Compound, Symmetry, System, Method, Remark, Result
Si(nPr)Cl3 adsorbed on bare RuO2(110), -, "coverage 0.85 per nm², intact", r2SCAN+rVV10, "the slab's magnetism is unchecked; the slab's magnetism is probably much exaggerated; at best metastable, as a reacted form is lower in r2SCAN+rVV10", shortest adsorbate–surface Cl–Ru distance 2.59 Å; largest Si-Cl bond length change upon adsorption 0.052 Å; largest C-H bond length change upon adsorption 0.014 Å; maximum change in C–C bond length upon adsorption 0.011 Å
amorphous indium gallium zinc oxide (In:Ga:Zn = 1:1:2 in atomic ratio) with interstitial fluorine, -, "Fermi level at the conduction band minimum, against ½F2", HSE06, a learned potential made the glass; not checked against measurements, formation energy spread (1σ) over sites at charge -1 0.34 eV
the reaction BH2OC(CH3)(CHC(CH3)(O))* → acac* + BH2* on Mo(110), -, acac: acetylacetonate, harmonic transition-state theory on optB88-vdW//rev-vdW-DF2, the same calculation in rev-vdW-DF2 missed its lab check on barriers, log10 k_fwd (s⁻¹) at 200 °C 8.8; log10 k_fwd (s⁻¹) at 300 °C 9.7; log10 k_fwd (s⁻¹) at 400 °C 10.3; base-10 logarithm of the per-site reverse rate constant in s⁻¹ at 300 °C and unit coverages 3.9; log10 of the reaction probability per incident gas molecule at 300 °C 0.0
cleavage of the AsO–Br bond in gas-phase AsOBr, -, -, B2GP-PLYP-D3(BJ)//ωB97X-D3(BJ), not checked against measurements, D_0 2.81 eV
wurtzite ZnO with Be on 50% of the cation sites, -, "stress-free, one quasi-random Zn24Be24O48 cell, single domain", r2SCAN+rVV10, not checked against measurements, "piezoelectric coefficient e31 -0.49 C/m2; piezoelectric coefficient e15 -0.31 C/m2; effective thin-film piezoelectric coefficient e31,f -0.79 C/m2"
solution reaction HF + Si(OH)₃(OP(O)(OH)₂) → H₃PO₄ + SiF(OH)₃ (solvent: water), -, "undissociated molecules at 1 mol/L in pure water, no explicit solvent", r2SCAN-D4/SMD//B3LYP-D4, checked against only a few measurements; the continuum hydrates HF too weakly, free-energy change ΔG from reactants to products at 25 °C -44.6 kJ/mol
the gas-phase dissociation BCl2(NHtBu) → BCl2 + NHtBu, -, -, B2GP-PLYP-D3(BJ)//ωB97X-D3(BJ), not checked against measurements, D_0 5.54 eV
Ni₂Si, #62, "Si(Ni) defect, the 4c Ni site whose nearest neighbor is Si at 2.32 Å", r2SCAN + dilute-defect thermodynamics, not checked against measurements, effective E_f of the defect in stoichiometric material at low T 2.46 eV
the reaction CHCHCCHO* → CHCHCCO* + H* on Ir(111), -, -, harmonic transition-state theory on rev-vdW-DF2, this method missed its lab check on barriers, log10 k_fwd (s⁻¹) at 200 °C 7.8; log10 k_fwd (s⁻¹) at 300 °C 8.9; log10 k_fwd (s⁻¹) at 400 °C 9.7; base-10 logarithm of the per-site reverse rate constant in s⁻¹ at 300 °C and unit coverages 6.5
amorphous oxide of In and Ga in the atomic ratio 1:1, -, "Ga atom (bonded to 4 O at 1.78 to 1.92 Å), defect-free, quenched sample 1", r2SCAN, such values missed their lab check; a learned potential made the glass, ⁷¹Ga quadrupole coupling C_Q (eQV_zz/h) -24.4 MHz; quadrupolar asymmetry parameter ηQ 0.66
hydroxylated m-ZrO₂(-111) with 4.5 bridging OH/nm², -, "tetrakis(dimethylamido)hafnium adsorbed on a full inhibitor layer of acetylacetone (enol) (bound by Hacac + OH* → C5H7O2* + H2O; 3.0 per nm²), 1.33 nm² cell, gas at 10 Pa", transition-state theory on ωB97M-V//r2SCAN+rVV10, not checked against measurements; with estimated vibrations, "lg θeq for molecular adsorption at 250 °C, with no reactions considered -9.5"
oxygen-vacancy–hydrogen complex near the interface of an amorphous Al₂O₃ film on amorphous InGa₃Zn₂O₈, -, 4.9 Å into the amorphous InGa3Zn2O8 from interface 1, HSE06, one site in one model; not checked against measurements, "Eb(H) at constant q = +1 (vs. free H atom, Eb > 0 means bound) 2.76 eV; H binding energy with EF at the conduction band edge of a-InGa₃Zn₂O₈ (free-atom reference, positive = bound) 2.61 eV"
MgO, #225, "Ba(Mg) defect, neutral", PBEsol (partly with r2SCAN force constants) + T-matrix, not checked against measurements, phonon frequency at the scattering resonance 3.2 THz
Si(100)-(2×1) with one H on each dimer atom and adsorbed NO, -, "coverage 0.85 per nm², intact", ωB97M-V//r2SCAN+rVV10, "not checked against measurements; at best metastable, as a reacted form is lower in r2SCAN+rVV10", "adsorption energy, defined as E(adsorbate/surface) − E(surface) − E(free adsorbate) -0.15 eV"
OH* → H* + O* on the Si-terminated C49-TiSi₂(021) surface (a < c < b), -, -, harmonic transition-state theory on r2SCAN+rVV10//rev-vdW-DF2, the same calculation in rev-vdW-DF2 missed its lab check on barriers, log10 k_fwd (s⁻¹) at 200 °C 3.7; log10 k_fwd (s⁻¹) at 300 °C 5.3; log10 k_fwd (s⁻¹) at 400 °C 6.4; base-10 logarithm of the per-site reverse rate constant in s⁻¹ at 300 °C and unit coverages 1.7
amorphous InGaZnO4 of low density (5.53 g/cm³), -, "O atom (of a hydroxyl; neighbours Zn at 1.98 Å (which has 4 O), In at 2.15 Å (5 O), In at 2.49 Å (6 O); H at 1.020 Å; 1.02 Å from the defect) at interstitial H (charge +1; as a hydroxyl; nearest metals Zn at 2.3 Å, Ga at 2.5 Å, In at 2.6 Å, Zn at 2.8 Å and In at 2.9 Å)", LAK ΔSCF on r2SCAN geometries, "a learned potential made the glass; without the cell's charged background, about 0.2 eV higher per unit of positive charge", oxygen 1s core-level binding energy minus its mean value in the film without defects 1.39 eV